Calculated properties

formula & symmetry & functional & remark & result \\
\hline
rock-salt vanadium(II) oxide & Fm$\bar{3}$m & PBEsol & without LO-TO splitting & top optical phonon 248 cm⁻¹ \\
Nb2S5 & I4/mmm & PW91 & - & density of states within about 0.2 eV of the Fermi level 0.462 states/eV per atom \\